According to RPBE//PBE0-D3(BJ), the gas-phase reaction Al(C2H5)2(MeCp) → Al(C2H5)2 + MeCp (remark: not checked against measurements) has a heat of reaction, ΔH, at 298 K of 251.2 kJ/mol.
According to PBE0-D3(BJ)/SMD//B3LYP-D4 with 12 explicit outer waters, the displacement of 3 H$_2$O from [Cd(H$_2$O)$_7$]²⁺(aq) by C$_2$H$_6$O$_7$P$_2$²⁻(aq) to form [Cd(C$_2$H$_6$O$_7$P$_2$)(H$_2$O)$_4$](aq) (ligand, in any protonation state: 1-hydroxyethane-1,1-diphosphonate) (remark: the same calculation in ωB97M-V/SMD missed its lab check; the method's mean absolute error on like measurements is 2.2 log units) has a binding constant expressed as log10 K at 25 °C of 11.6.
According to rev-vdW-DF2, cyclo[CH(SiI2)CHCHCHCH] adsorbed on Si-terminated NbSi2(10-12) (remark: a bond is so stretched that an adsorbate may be little more than its pieces; some starts fell apart, so it may be short-lived) has a length of the Si–I bond in the adsorbed state of 2.66 Å, a length of the Si–C bond in the adsorbed state of 1.90 Å and a d$_{max}$(C-C) within the adsorbate of 1.55 Å.
According to DD-r2SCAN, the complex formed by O at a substitutional site and O at a substitutional site in diamond (carbon) (in its lowest form at each charge) (remark: the spin is unsure) has a minimum principal component of the elastic dipole tensor for q = 0 (positive = expansive) of -8.5 eV, an intermediate eigenvalue of the elastic dipole tensor in charge state 0 (positive for lattice expansion) of 18.7 eV and a highest principal component of the elastic dipole tensor, P$_{max}$ (charge state 0, positive for expansion of the host) of 42.8 eV.
According to B3LYP-D4/C-PCM, the second transition state in the aqueous cleavage of the Si-Si bond of SiH2(OH)-SiH(SiH3)2 (a cluster model of silicon) by F⁻ (3 further explicit waters, etchant at 1 mol/L, associative path; at this point: Si-Si breaks) has a Si–Si_LG distance (LG: leaving group) of 3.143 Å and an absolute value of the imaginary frequency of 73 1/cm.
At the DLPNO-CCSD(T)/CBS//B3LYP-D4 plus ωB97M-V/SMD solvation level, the wet-etch reaction in which aqueous HF$_2$⁻ breaks the Si-Si bond of silicon modeled as a SiHF$_2$-SiH$_3$ cluster (3 further explicit waters, etchant at 1 mol/L, associative path) (remark: this method missed its lab check) shows an overall free-energy barrier ΔG‡ (25 °C, largest climb from the reactants or any earlier minimum) of 72.0 kJ/mol and a lg(k/s⁻¹) per bond from Eyring theory at 25 °C and c(etchant) = 1 mol/L of 0.2.
According to optB88-vdW//rev-vdW-DF2, Ru(dmbd)(CO)3 adsorbed on Ru(0001) precovered with 1.3 dmbd per nm² (1.59 nm² cell, dmbd: 2,3-dimethylbutadiene) (remark: the same calculation in rev-vdW-DF2 missed its lab check on clean surfaces; a ligand is bound by another atom than usual; an adsorbed state may be short-lived) has a change in adsorbate binding energy from the clean surface (positive = weakened, negative = strengthened) of -0.05 eV.
According to r2SCAN+rVV10//rev-vdW-DF2, RhO–acac bond cleavage in RhO(acac)*, leaving RhO* and acac*, on Rh(211) (acac: acetylacetonate) (remark: the same calculation in rev-vdW-DF2 missed its lab check; the slab's lower magnetic state isn't used) has an energy barrier for the surface reaction from the adsorbed initial state of 0.31 eV.